| Formula | Space group | Theory | Average volume per atom [A^3/atom] |
|---|---|---|---|
| Fe3CoSi4 | P1 | r2SCAN | 10.8 |